DFT results

According to ωB97X-D3(BJ), the transition state for the gas-phase ligand-exchange reaction SiCl(CH₂CH₃)₂(CH₃) + Zn(C₂H₅)₂ → SiCl(CH₂CH₃)₃ + Zn(C₂H₅)(CH₃) (singlet-state reaction) has a Zn-C distance (forming bond) of 2.03 Å and a Zn-C Mayer bond order (forming bond) of 0.70.